Simulation summary

| crystal | symmetry | functional | result |
|---|---|---|---|
| orthorhombic Br$_{2}$Yb | Pnnm | r²SCAN+rVV10 | mean Yb Bader volume 17.1 Å3; mean Br Bader volume 38.9 Å3 |
| hexagonal Cu$_{9}$La$_{2}$Mn$_{3}$P$_{7}$ | P$\bar{6}$ | DFT-r2SCAN | mean La Bader volume 19.7 Å3; mean Mn Bader volume 11.4 Å3; mean Cu Bader volume 12.0 Å3; mean P Bader volume 18.5 Å3 |
| monoclinic HfK$_{3}$Np$_{2}$S$_{6}$ | C2/m | r²SCAN+rVV10 | mean K Bader volume 20.4 Å3; mean Np Bader volume 21.3 Å3; mean Hf Bader volume 13.2 Å3; mean S Bader volume 30.4 Å3 |
| orthorhombic ordered TlI$_{0.8}$Br$_{0.2}$ | Immm | r²SCAN+rVV10 | mean Tl Bader volume 33.6 Å3; mean I Bader volume 49.8 Å3; mean Br Bader volume 40.3 Å3 |
| monoclinic C$_{4}$H$_{4}$Li$_{2}$O$_{6}$ | P2$_{1}$/c | r²SCAN+rVV10 | mean Li Bader volume 3.0 Å3; mean H Bader volume 3.7 Å3; mean C Bader volume 5.4 Å3; mean O Bader volume 16.3 Å3 |
| tetragonal Pt$_{3}$Sb | I4/mmm | DFT-r2SCAN | mean Pt Bader volume 17.3 Å3; mean Sb Bader volume 15.4 Å3 |
| orthorhombic O$_{3}$PbS | Pnma | DFT-r2SCAN | mean Pb Bader volume 21.0 Å3; mean S Bader volume 10.8 Å3; mean O Bader volume 14.1 Å3 |
| monoclinic Cl$_{6}$InPuTl | Pc | r²SCAN+U | mean Tl Bader volume 32.0 Å3; mean In Bader volume 31.3 Å3; mean Pu Bader volume 18.1 Å3; mean Cl Bader volume 31.1 Å3 |
| tetragonal O$_{7}$RuSr$_{3}$Ti | I4mm | DFT-r2SCAN | mean Sr Bader volume 16.1 Å3; mean Ti Bader volume 6.7 Å3; mean Ru Bader volume 10.1 Å3; mean O Bader volume 13.0 Å3 |
| monoclinic Ga$_{3}$La$_{6}$Ru | P2$_{1}$/c | DFT-r2SCAN | mean La Bader volume 26.1 Å3; mean Ru Bader volume 28.1 Å3; mean Ga Bader volume 34.1 Å3 |
| triclinic Br$_{6}$HfHgIn$_{2}$ | P1 | r²SCAN+rVV10 | mean Hg Bader volume 33.0 Å3; mean In Bader volume 28.8 Å3; mean Hf Bader volume 12.5 Å3; mean Br Bader volume 34.6 Å3 |
| La3RuI3 | P21/m | r²SCAN+rVV10 | mean La Bader volume 25.0 Å3; mean Ru Bader volume 33.2 Å3; mean I Bader volume 48.4 Å3 |
| monoclinic Na$_{2}$S$_{3}$Zn$_{2}$ | C2/c | DFT-r2SCAN | mean Na Bader volume 9.5 Å3; mean Zn Bader volume 13.4 Å3; mean S Bader volume 32.1 Å3 |
| Cs3Na(CO3)2 | P-3m1 | DFT-r2SCAN | mean Cs Bader volume 33.9 Å3; mean Na Bader volume 9.8 Å3; mean C Bader volume 3.4 Å3; mean O Bader volume 17.2 Å3 |
| trigonal Bi$_{2}$Cl$_{9}$Cs$_{2}$Rb | P321 | r²SCAN+rVV10 | mean Cs Bader volume 38.9 Å3; mean Rb Bader volume 31.6 Å3; mean Bi Bader volume 19.9 Å3; mean Cl Bader volume 34.3 Å3 |
| HfSnAs2 | P-6m2 | DFT-r2SCAN | mean Hf Bader volume 14.6 Å3; mean Sn Bader volume 23.2 Å3; mean As Bader volume 27.3 Å3 |